DFT results

* the aqueous oxidation of the Si-Si bond of Si(OH)3-SiH2OH (a cluster model of silicon) by peracetic acid, 3 further explicit waters, etchant at 1 mol/L, multistep oxidation: PBE0-D3(BJ)/SMD//B3LYP-D4 (remark: this method missed its lab check; a lower path may exist) Gibbs free energy barrier at 25 °C (largest rise from the reactants or any preceding minimum) 73.6 kJ mol⁻¹, log10 of the per-bond transition state theory rate in s⁻¹ at 25 °C in 1 M etchant -0.1
* the aqueous cleavage of the Al-As bond of Al(OH)2(H2O)-AsH2 (a cluster model of AlAs) by OH⁻, 3 further explicit waters, etchant at 1 mol/L, hydrolysis: PBE0-D3(BJ)/SMD//B3LYP-D4 (remark: this method missed its lab check; the metal has fewer neighbors than in many solids, so may react far more easily than its film; the metal may hold too few waters; ωB97M-V's barriers on metals are below measured ones) Gibbs free energy barrier at 25 °C (largest rise from the reactants or any preceding minimum) 24.4 kJ mol⁻¹, log10 of the per-bond transition state theory rate in s⁻¹ at 25 °C in 1 M etchant 8.5
* the aqueous oxidation of the Si-Ge bond of SiH(GeH3)2-GeH3 (a cluster model of SiGe) by ClO⁻, 3 further explicit waters, etchant at 1 mol/L, multistep oxidation: ωB97M-V/C-PCM//B3LYP-D4 (remark: this method missed its lab check; only the oxidant's O transfer was searched, and its Cl transfer may be much faster; ωB97M-V's barriers for Ge and SiGe are far above those from measured etch rates) Gibbs free energy barrier at 25 °C (largest rise from the reactants or any preceding minimum) 58.8 kJ mol⁻¹, log10 of the per-bond transition state theory rate in s⁻¹ at 25 °C in 1 M etchant 2.5
* Si–Si scission by aqueous N(CH₃)₄⁺/OH⁻ in SiF₃-SiH₃ (Si cluster model), 3 additional explicit water molecules, 1 M preassociated etchant, associative pathway: PBE0-D3(BJ)/SMD//B3LYP-D4 (remark: this method missed its lab check) Gibbs free energy barrier at 25 °C (largest rise from the reactants or any preceding minimum) 75.5 kJ mol⁻¹, decadic logarithm of the Eyring–Polanyi rate per bond in s⁻¹ at 25 °C with the pre-formed etchant complex at 1 mol dm⁻³ -0.4
* the aqueous oxidation of the Si-H bond of SiH2(NH2)-H (a cluster model of hydrogen-rich nitride or polysilazane) by HO2⁻, 3 further explicit waters, etchant at 1 mol/L, an alternative to the lowest path found, multistep oxidation: PBE0-D3(BJ)/SMD//B3LYP-D4 (remark: this method missed its lab check; rough, as a constrained structure stands in for a saddle) Gibbs free energy barrier at 25 °C (largest rise from the reactants or any preceding minimum) 72.8 kJ mol⁻¹
* aqueous MoO₂(OH)-OMoO₂OH + HF₂⁻ reaction (Mo–O cleavage, MoO₃ cluster model), explicit solvation by 3 extra H2O, etchant conc. 1 M, alternate mechanism to the lowest found, via initial addition of the new ligand to the metal: PBE0-D3(BJ)/SMD//B3LYP-D4 (remark: this method missed its lab check; the metal has fewer neighbors than in many solids, so may react far more easily than its film; the metal may hold too few waters; ωB97M-V's barriers on metals are below measured ones; forms with a further bridge, which can be much lower, were left out) Gibbs free energy barrier at 25 °C (largest rise from the reactants or any preceding minimum) 28.1 kJ mol⁻¹
* aqueous cleavage of the Si-N bond of Si(SiH3)3-NHSiH3 (a cluster model of silicon-rich nitride) by acid hydrolysis with H3O⁺, plus 3 explicit H2O, etchant conc. 1 M, proceeding associatively: LC-ωPBE-D3(BJ)/SMD//B3LYP-D4 (remark: this method missed its lab check; rough, as its top isn't a saddle; ωB97M-V's Si-N barriers are far below those from measured etch rates) Gibbs free energy barrier at 25 °C (largest rise from the reactants or any preceding minimum) 38.4 kJ mol⁻¹, log10 of the per-bond transition state theory rate in s⁻¹ at 25 °C in 1 M etchant 6.1
* Sc–N bond cleavage in ScF₂(H₂O)-NHSc(OH)₂(H₂O) (a cluster model of ScN) by HF in aqueous solution, 3 additional explicit water molecules, 1 M etchant, pathway in which the metal first binds the incoming group: LC-ωPBE-D3(BJ)/SMD//B3LYP-D4 (remark: this method missed its lab check; the metal has fewer neighbors than in many solids, so may react far more easily than its film; the metal may hold too few waters; ωB97M-V's barriers on metals are below measured ones; forms with a further bridge, which can be much lower, were left out) Gibbs free energy barrier at 25 °C (largest rise from the reactants or any preceding minimum) 49.9 kJ mol⁻¹, log10 of the per-bond transition state theory rate in s⁻¹ at 25 °C in 1 M etchant 4.0
* aqueous cleavage of the Si-O bond of Si(CH3)2(OH)-OH (a cluster model of a low-k organosilicate) by OH⁻, plus 3 explicit H2O, etchant conc. 1 M, proceeding associatively: r2SCAN-D4/SMD//B3LYP-D4 (remark: this method missed its lab check) Gibbs free energy barrier at 25 °C (largest rise from the reactants or any preceding minimum) 65.1 kJ mol⁻¹, log10 of the per-bond transition state theory rate in s⁻¹ at 25 °C in 1 M etchant 1.4
* breaking of the Al–O bond in the [Al(OH)₃-OSi(OH)₃]⁻ cluster model of aluminum silicate by aqueous HF₂⁻, explicit solvation by 3 extra H2O, etchant conc. 1 M, alternate mechanism to the lowest found, via initial addition of the new ligand to the metal: ωB97M-V/SMD//B3LYP-D4 (remark: this method missed its lab check; continuum solvation is poor at so high a charge; the metal has fewer neighbors than in many solids, so may react far more easily than its film; the metal may hold too few waters; ωB97M-V's barriers on metals are below measured ones; forms with a further bridge, which can be much lower, were left out) Gibbs free energy barrier at 25 °C (largest rise from the reactants or any preceding minimum) 52.0 kJ mol⁻¹
* aqueous reaction between the OH⁻ anion and Si(SiH₃)₃-H (a cluster analogue of silicon) that breaks the Si–H bond, plus 4 explicit H2O, etchant conc. 1 M, proceeding associatively: LC-ωPBE-D3(BJ)/SMD//B3LYP-D4 (remark: this method missed its lab check) Gibbs free energy barrier at 25 °C (largest rise from the reactants or any preceding minimum) 78.5 kJ mol⁻¹, log10 of the per-bond transition state theory rate in s⁻¹ at 25 °C in 1 M etchant -1.0
* the aqueous cleavage of the Si-Ge bond of SiH(GeH3)(OH)-GeH3 (a cluster model of SiGe) by HF with H3O⁺, 3 further explicit waters, etchant at 1 mol/L, its parts already together, an alternative to the lowest path found, associative path: LC-ωPBE-D3(BJ)/SMD//B3LYP-D4 (remark: this method missed its lab check; ωB97M-V's barriers for Ge and SiGe are far above those from measured etch rates) Gibbs free energy barrier at 25 °C (largest rise from the reactants or any preceding minimum) 109.6 kJ mol⁻¹
* hydrolytic cleavage of the silicon–oxygen bond of the SiO₂ model compound Si(OH)₂F-OSi(OH)₃ by H2O in an aqueous medium, in neat water with 4 additional explicit waters, associative route: r2SCAN-D4/SMD//B3LYP-D4 (remark: this method missed its lab check) Gibbs free energy barrier at 25 °C (largest rise from the reactants or any preceding minimum) 50.6 kJ mol⁻¹, log10 of the Eyring rate constant per bond (s⁻¹) in pure water at 25 °C 3.9
* the aqueous oxidation of the Ga-P bond of Ga(OH)2(H2O)-PH2 (a cluster model of GaP) by H2O2, 1 further explicit water, etchant at 1 mol/L, multistep oxidation: ωB97M-V/SMD//B3LYP-D4 (remark: this method missed its lab check; B3LYP-D4 and ωB97M-V disagree, so the saddle may be misplaced; probably too high, as this functional overestimates saddles with a long O-O bond; the metal has fewer neighbors than in many solids, so may react far more easily than its film; the metal may hold too few waters; ωB97M-V's barriers on metals are below measured ones) Gibbs free energy barrier at 25 °C (largest rise from the reactants or any preceding minimum) 101.3 kJ mol⁻¹, log10 of the per-bond transition state theory rate in s⁻¹ at 25 °C in 1 M etchant -5.0
* aqueous-phase reaction of OH⁻ with Ge(GeH₃)(OH)₂-GeH₃ (Ge cluster model) that breaks the Ge-Ge bond, etchant at 1 mol/L, no additional explicit waters, associative path: ωB97M-V/C-PCM//B3LYP-D4 (remark: this method missed its lab check; with so few waters the barrier may be far off; ωB97M-V's barriers for Ge and SiGe are far above those from measured etch rates) Gibbs free energy barrier at 25 °C (largest rise from the reactants or any preceding minimum) 40.2 kJ mol⁻¹, log10 of the per-bond transition state theory rate in s⁻¹ at 25 °C in 1 M etchant 5.8
* reaction of ClO⁻ with Si(OH)₂-Si in aqueous solution (Si-Si bond oxidation, (100)-like edge of a Si10 cage cluster capped with H), oxidation in a single elementary step, 1 molar etchant, 3 more waters included explicitly: ωB97M-V/SMD//B3LYP-D4 (remark: this method missed its lab check; only the oxidant's O transfer was searched, and its Cl transfer may be much faster) Gibbs free energy barrier at 25 °C (largest rise from the reactants or any preceding minimum) 31.9 kJ mol⁻¹, log10 of the per-bond transition state theory rate in s⁻¹ at 25 °C in 1 M etchant 7.2, base-10 logarithm of the second-order rate constant per bond in L/(mol·s) from the Eyring equation at 25 °C and infinite dilution 7.2